{"compound": "monoclinic InO7ScSi2", "space_group": "C2", "method": "HSEsol", "remark": "doubtful: it includes the strain energy of another functional's geometry", "energy of mixing from Sc2Si2O7 and In2Si2O7 in the C2/m structure [meV/atom]": 3.898}